Simulation summary

compound, case, method, remark, result
2×1-reconstructed Si(001) with all other surface sites terminated by Cl, "reaction I* + H* → HI(g) (recombinative desorption) at the two atoms of one dimer (Ge-I and Ge-H), calculated in a cell of 2.36 square nanometers", HSE06-D3(BJ)//r²SCAN+rVV10, "its k-points omit Γ, so the gap may be too wide", "calculated HOMO–LUMO gap of the thin slab before reaction (including surface states) 2.29 eV; vacuum-aligned highest occupied eigenvalue of the initial slab -6.64 eV; slab LUMO energy relative to vacuum before the reaction step -4.35 eV; calculated band gap Eg of the thin slab with surface states at the transition-state geometry 2.04 eV; calculated E_gap (thin slab, incl. surface states, after reaction, any gas product removed) 1.65 eV; slab HOMO energy vs. vacuum after reaction (any gas-phase product removed) -6.44 eV"
"OH-terminated SiO2(101) (α-cristobalite, single silanols, 4.9 OH nm⁻²)", "etch step (*O)SiF3 + HF(g) + NH3(g) → *OH + NH3(g) + SiF4(g) (HF breaking the last Si-O back bond, with NH3 as the proton's relay), computational cell spanning 1.63 nm² in the surface plane", HSE06-D3(BJ)//r²SCAN+rVV10, -, "calculated HOMO–LUMO gap of the thin slab before the step, including surface states 7.75 eV; pre-reaction highest occupied energy level of the slab with respect to vacuum -9.20 eV; lowest unoccupied level of the slab relative to the vacuum level before reaction -1.45 eV; calculated gap between the highest occupied and lowest unoccupied levels of the thin slab, surface states included, after the step and loss of any gaseous product 7.58 eV; slab HOMO energy vs. vacuum after reaction, with any gas-phase product removed -8.91 eV; E_LUMO of the reacted slab (E_vac = 0, any gas product removed) -1.33 eV"